Calculations on TaO$_2$(CNO) (P4mm) with r2SCAN+rVV10 yield an E$_{form}$ of -1.2 eV per atom.

Calculations on InSeI (R3m) with HSE06+D3 yield an E$_{form}$ of -0.6 eV per atom.

Calculations on K$_6$NaAuSe$_3$ (P6$_3$mc) with r2SCAN+rVV10 yield an E$_{form}$ of -1.1 eV per atom.

Calculations on W3SiP2 (P-6m2) (no spin) with r2SCAN meta-GGA yield an E$_{form}$ of -0.3 eV per atom.

Calculations on Mg$_3$Pd$_2$AuH$_3$ (P2/m) with r2SCAN meta-GGA yield an E$_{form}$ of -0.4 eV per atom.

With r2SCAN+rVV10, we obtain for Rb$_2$KScBr$_6$ (Fm$\bar{3}$m) an E$_{form}$ of -2.0 eV per atom.

With r2SCAN meta-GGA, we obtain for PaBC (Cmcm) an E$_{form}$ of -0.7 eV per atom.

With r2SCAN meta-GGA, we obtain for TiNb$_2$CN$_2$ (P$\bar{3}$m1) an E$_{form}$ of -1.2 eV per atom.

Calculations on PdZrS$_2$ (P3m1) with r2SCAN+rVV10 yield an E$_{form}$ of -1.3 eV per atom.

With r2SCAN meta-GGA, we obtain for Li2VO2 (P-3m1) an E$_{form}$ of -2.1 eV per atom.

With r2SCAN meta-GGA, we obtain for Sr$_2$HfTiN$_4$ (P4mm) an E$_{form}$ of -1.6 eV per atom.

Calculations on La2Zn (Pnma) with r2SCAN meta-GGA yield an E$_{form}$ of -0.2 eV per atom.

With optB86b-vdW, we obtain for TaMoN (P4/nmm) an E$_{form}$ of -0.9 eV per atom.

With r2SCAN+rVV10, we obtain for LaRh (P2$_1$3) an E$_{form}$ of -0.6 eV per atom. When LaRh (Cmcm) is measured, the formation enthalpy is -113 kJ/mol (298 K, high temperature calorimetry).

Calculations on CoNiSiP (Pmc2$_1$) with r2SCAN meta-GGA yield an E$_{form}$ of -0.5 eV per atom.

With r2SCAN meta-GGA, we obtain for EuTaN$_2$ (R$\bar{3}$m) an E$_{form}$ of -1.4 eV per atom.